Computed values

[rev-vdW-DF2] reaction NH3* + I* → NH2* + HI* on the Ir(111) surface (remark: not checked against measurements): reaction energy at infinite separation of the adsorbed species = 2.09 eV
[optB88-vdW//rev-vdW-DF2] the reaction CH3N* → CH2N* + H* on Al/Co-terminated CoAl(110) (remark: not checked against measurements): reaction energy at infinite separation of the adsorbed species = -0.36 eV
[CCSD(T)//PBE0-D3(BJ)] the gas-phase reaction Sn(SMe)4 → Sn(SMe)3 + SMe (remark: not checked against measurements): bond dissociation enthalpy, ΔH_298 = 274.6 kJ mol⁻¹
[r²SCAN] amorphous InGaZnO4, Zn atom (neighbours O at 1.95, 1.96 and 2.00 Å; H at 1.63 Å; nearest metal Ga at 2.95 Å; 1.63 Å from the defect) at an O vacancy holding two H (charge 0; as two H on metals; the missing O was bonded to 2 Ga and 1 Zn; nearest metals Ga at 1.9 Å, Zn at 2.1 Å, Ga at 2.5 Å, Ga at 3.1 Å and Zn at 3.4 Å) (remark: such values missed their lab check; a learned potential made the glass): ⁶⁷Zn quadrupolar coupling constant C_Q = -13.7 MHz, quadrupolar asymmetry parameter η_Q = 0.61
[HSE06] antiferrodistortive SrTiO3, Al_Ti, charge 0, spin 1/2, about C1 symmetry, nucleus: O with 2 Ti at 1.95 to 2.01 Å and 2 Sr at 2.64 to 2.65 Å, 2.72 Å from the atom with the most spin (remark: this charge is never the stable one; some of the distortion may be the host's own): ¹⁷O A-tensor eigenvalue of smallest magnitude = 1.89 MHz, ¹⁷O HFC principal value A_ii (second largest in magnitude) = 2.08 MHz, ¹⁷O principal hyperfine coupling constant (largest in magnitude) = -32.3 MHz, A_iso^core(¹⁷O) = 9.93 MHz
[HSE06] substitutional Pt on the Mo site in freestanding 2H-MoS2 monolayer: stable charge state at midgap Fermi level = 0.00 e, upper end of the range of stable charges = 1 e, q_min (stable charge states) = -1 e
[PBEsol] perovskite-phase SrHfO3, (001) film, -2% epitaxial strain, P21/m structure (remark: not checked against measurements): softest optical mode frequency at Γ (20 atoms per cell, LO-TO splitting not included) = 78 cm⁻¹, highest zone-centre optical phonon frequency in the 20-atom cell without LO-TO splitting = 838 cm⁻¹
[PBEsol on HSE06 geometries] beta-Si3N4, O_i–Ge_Si, charge -1, spin 1/2, about C1 symmetry, nucleus: Ge with 4 N at 1.82 to 1.83 Å, part of the defect, 2.71 Å from the atom with the most spin (remark: this charge is never the stable one): C_Q(⁷³Ge) = 10.3 MHz, net spin within the atom's Voronoi cell = -0.002 electrons
[r²SCAN] amorphous In-Ga-Zn-O (In:Ga:Zn = 1:1:4), O atom (bonded to 2 Ga and 2 Zn; 3.02 Å from the defect) at an O vacancy holding one H (charge +1; as H on metal; the missing O was bonded to 1 In, 1 Ga and 2 Zn; nearest metals Ga at 1.9 Å, Zn at 2.0 Å, In at 2.5 Å, Zn at 2.6 Å and Zn at 3.3 Å) (remark: not checked against measurements; a learned potential made the glass; without the cell's charged background, about 0.2 eV higher per unit of positive charge; with the core hole its sign may differ): initial-state chemical shift of the O 1s binding energy from its mean in the defect-free film = 0.87 eV, defect-induced initial-state shift in the O 1s binding energy of the same atom = 0.11 eV
[rev-vdW-DF2] C2H5-covered Al/Ir-terminated IrAl(110), simulation cell of 1.02 nm² in the surface plane (remark: a forced packing, past saturation): work function Φ at 9.8 nm⁻² = 3.91 eV, mean Bader partial charge summed over each adsorbate, at 9.8 adsorbates per square nanometer = -0.27 e
[B2GP-PLYP-D3(BJ)//ωB97X-D3(BJ)] gas-phase dissociative ionization e⁻ + MoCp2(OH) → MoCp(OH) + Cp⁺ + 2 e⁻ (remark: not checked against measurements): thermodynamic threshold energy at 0 K = 11.59 eV
[PBE0-D3(BJ)/SMD//B3LYP-D4] hydrolytic Si–N scission mediated by aqueous H3PO4 in a Si(NH2)F2-NH2 cluster representing silicon nitride, associative pathway, 3 additional explicit waters, etchant concentration 1 mol/L (remark: this method missed its lab check; the change with temperature is unreliable; ωB97M-V's Si-N barriers are far below those from measured etch rates): log10 of the pseudo-first-order Eyring rate constant per bond in s⁻¹ at 80 °C and 1 mol/L etchant = 3.0, log10 of the pseudo-first-order Eyring rate constant per bond in s⁻¹ at 160 °C and 1 mol/L etchant = 5.1